Simulation summary

La2YAl3O9 in Cmmm, +3.6% biaxial strain in the (001) plane by SevenNet-0 (machine-learned potential) => E<sub>strain</sub> 27.99 meV per atom, average in-plane normal stress (+ tensile, − compressive) 10.96 GPa
chalcopyrite ZnGeAs<sub>2</sub>, uniaxial strain ε = -3% along [001] by r²SCAN => E<sub>strain</sub> 5.006 meV per atom, tension-positive uniaxial stress -2.261 GPa
TiHf<sub>3</sub>N<sub>4</sub> in Pm-3m, uniaxial strain ε = +1.2% along [111] by CHGNet 0.3.0 (machine-learned potential) => E<sub>strain</sub> 0.565 meV per atom, tension-positive uniaxial stress 1.389 GPa
Al<sub>2</sub>GaScN<sub>4</sub> in Pm, sheared by +5.4% between the [001] and [010] axes by PET-OMAD-S (machine-learned potential) => E<sub>strain</sub> 7.400 meV per atom, τ<sub>shear</sub> 3.803 GPa
PtZnSeTe in P4/mmm, +1.2% uniaxial strain along [110] by PET-MAD-S 1.6 (machine-learned potential) => E<sub>strain</sub> 1.459 meV per atom, tension-positive uniaxial stress 1.876 GPa
Nb<sub>3</sub>TaO<sub>8</sub> in Pmmm, +1.5% isotropic strain within the (001) plane by r²SCAN (remark: doubtful) => E<sub>strain</sub> 9.112 meV per atom
AlAg in P-6m2, +1.6% isotropic strain within the (0001) plane by EAM (force field) (remark: doubtful: it relaxed to a cell whose proportions differ from the given one's by over 8%) => E<sub>strain</sub> 5.022 meV per atom, average in-plane normal stress (+ tensile, − compressive) 2.804 GPa
t-Te, uniaxial strain ε = +2.4% along [1-100] by MACE-MPA-0+D3(BJ) (machine-learned potential) (remark: doubtful: it relaxed to a cell whose proportions differ from the given one's by over 8%) => E<sub>strain</sub> 1.079 meV per atom, tension-positive uniaxial stress 0.462 GPa
Sn<sub>4</sub>Pt in Ccce, -3.6% isotropic strain within the (001) plane by PET-MAD-S 1.6 (machine-learned potential) => E<sub>strain</sub> 23.99 meV per atom, average in-plane normal stress (+ tensile, − compressive) -4.831 GPa
C<sub>3</sub>Si<sub>2</sub> in R3m, +1% isotropic strain within the (0001) plane by PET-OMAD-S (machine-learned potential) => E<sub>strain</sub> 3.413 meV per atom, average in-plane normal stress (+ tensile, − compressive) 5.514 GPa
ScMg<sub>4</sub>RbAs<sub>4</sub> in P2/m, +2% isotropic strain within the (001) plane by PET-OMat-S (machine-learned potential) => E<sub>strain</sub> 5.449 meV per atom, average in-plane normal stress (+ tensile, − compressive) 1.742 GPa
SnGeS<sub>2</sub>TeSe, free-standing 2D crystal, ΔL/L<sub>0</sub> = +3% along the in-plane direction orthogonal to a shortest lattice vector, other dimensions clamped by PET-OMAD-S (machine-learned potential) => E<sub>strain</sub> 6.589 meV per atom, uniaxial membrane stress (negative in compression) 1.761 N/m
CrMoW<sub>2</sub>N<sub>4</sub> in P-3m1, -3% strain along the [0001] axis, no transverse cell relaxation by r²SCAN (remark: doubtful) => E<sub>strain</sub> 22.32 meV per atom, tension-positive uniaxial stress -25.73 GPa
hexagonal MnCoGe in P63/mmc, +1.6% biaxial strain in the (0001) plane by SevenNet-l3i5 (machine-learned potential) => E<sub>strain</sub> 6.628 meV per atom, average in-plane normal stress (+ tensile, − compressive) 5.110 GPa
SiO<sub>2</sub> in P6<sub>2</sub>22, -3% isotropic strain within the (0001) plane by PBE+D3(BJ) => E<sub>strain</sub> 9.342 meV per atom, average in-plane normal stress (+ tensile, − compressive) -3.621 GPa
TiSnPb<sub>2</sub>O<sub>6</sub> in P4mm, uniaxial strain ε = -3% along [100] by PBEsol => E<sub>strain</sub> 7.835 meV per atom, tension-positive uniaxial stress -6.116 GPa
Al<sub>3</sub>Ni in R-3m, -1.5% isotropic strain within the (0001) plane by EAM (force field) => E<sub>strain</sub> 4.183 meV per atom, average in-plane normal stress (+ tensile, − compressive) -3.343 GPa
AgCu2Au in P3m1, +2.4% biaxial strain in the (10-10) plane, other dimensions held by revPBE (remark: doubtful) => E<sub>strain</sub> 11.16 meV per atom
TiHfSr<sub>2</sub>O<sub>6</sub> in I4/m, -1.5% (001) biaxial strain, out-of-plane dimension fixed by vdW-DF2 => E<sub>strain</sub> 6.914 meV per atom, average in-plane normal stress (+ tensile, − compressive) -5.571 GPa
Zn<sub>3</sub>GeO<sub>4</sub> in R3m, -1% isotropic strain within the (0001) plane by rev-vdW-DF2 => E<sub>strain</sub> 1.749 meV per atom, average in-plane normal stress (+ tensile, − compressive) -2.086 GPa
wurtzite SiGe, +2.4% strain along the [11-20] axis, no transverse cell relaxation by PET-OMAD-S (machine-learned potential) => E<sub>strain</sub> 4.965 meV per atom, tension-positive uniaxial stress 3.109 GPa
ZrHfO<sub>4</sub> in P-4m2, -1% isotropic strain within the (001) plane by r²SCAN => E<sub>strain</sub> 4.545 meV per atom, average in-plane normal stress (+ tensile, − compressive) -6.263 GPa
TaLiO<sub>3</sub> in Cmcm, -1% isotropic strain within the (100) plane by PBEsol => E<sub>strain</sub> 1.923 meV per atom, average in-plane normal stress (+ tensile, − compressive) -1.989 GPa
Ag6InSn in P4/mmm, -1.5% biaxial strain in the (001) plane by MACE-MPA-0 (machine-learned potential) => E<sub>strain</sub> 1.558 meV per atom, average in-plane normal stress (+ tensile, − compressive) -0.911 GPa